[r²SCAN] Fe3SeO6 (space group R3): net magnetic moment = 0.44 μB per atom
[r2SCAN+rVV10] trigonal Sn₂VS₆ (space group P3̄m1), ε_[0001] = +3%, uniaxial: net magnetic moment = 0.11 μB per atom
[revPBE] orthorhombic CrZr₅N₆ (space group Pmmm): net magnetic moment = 0.22 μB per atom
[r²SCAN] orthorhombic NiCuKO₂ (space group Cmcm): net magnetic moment = 0.40 μB per atom
[GGA-PBEsol] tetragonal RuSrO₃ (space group I4/mcm), ε_[100] = +0.75%, uniaxial: net magnetic moment = 0.32 μB per atom [expt.: unstrained RuSrO3 (Pnma): saturation moment per atom = 0.32 μB]
[PBE+D3(BJ)] orthorhombic Ni₂Co₃Ge₂Si₃ (space group Cmmm): net magnetic moment = 0.17 μB per atom
[rev-vdW-DF2] CrSb2F12 (space group P-1): net magnetic moment = 0.27 μB per atom
[GGA-PBEsol] tetragonal FeLiAs (space group P4/nmm), ε_[001] = +0.5%, uniaxial: net magnetic moment = 0.10 μB per atom
[GGA-PBEsol] orthorhombic CuSO₄ (space group Pmn2₁): net magnetic moment = 0.09 μB per atom
[BLYP] cubic Hg₆Cr (space group Fm3̄m): net magnetic moment = 0.54 μB per atom
[GGA-PBE] orthorhombic FeHf₃Si₃ (space group Pnma): net magnetic moment = 0.00 μB per atom
[PBE+U] Ba3RhFeO6 (space group R-3c): net magnetic moment = 0.46 μB per atom